DFT results

Within r²SCAN, Ni5ZrAs (space group P4/mmm, no. 123) is found to have an electrical resistivity at 300 K of 36 μΩ·cm.
Au3PtCa2 (space group R-3m, no. 166) was studied in r²SCAN, where its electrical resistivity at 300 K equals 24 μΩ·cm.
Within r²SCAN, GaZn2LaGe (space group Imm2, no. 44) is found to have an electrical resistivity at 300 K of 36 μΩ·cm.
Within r²SCAN, Sc3Ga (space group Pm-3m) (remark: doubtful) is found to have an electrical resistivity at 300 K of 102 μΩ·cm.
BaNiSnGe2 (space group I4mm) was studied in r²SCAN, where its electrical resistivity at 300 K equals 19 μΩ·cm.
Within GGA-PBEsol, Y2PtAg (space group Fm-3m) (remark: doubtful: two programs disagree under PBEsol) is found to have an electrical resistivity at 300 K of 21 μΩ·cm.
ZrTi3Cu4 (space group P4mm) (on the lattice of ZrTi3Au4) was studied in GGA-PBEsol, where its electrical resistivity at 300 K equals 37 μΩ·cm.
Ga2Pt2Ba (space group I4/mmm, no. 139) was studied in GGA-PBEsol, where its electrical resistivity at 300 K equals 23 μΩ·cm.
AuTiZr (space group I4mm, no. 107) was studied in r²SCAN, where its electrical resistivity at 300 K equals 27 μΩ·cm.
HfTa2Zr3N6 (space group P-6m2) (on the lattice of HfTa2Nb3N6) was studied in GGA-PBEsol, where its electrical resistivity at 300 K equals 25 μΩ·cm.
Within r²SCAN, V2NiCu (space group P4/mmm) is found to have an electrical resistivity at 300 K of 19 μΩ·cm.
Zr6Ge2Al (space group P-62m) was studied in GGA-PBEsol, where its electrical resistivity at 300 K equals 98 μΩ·cm.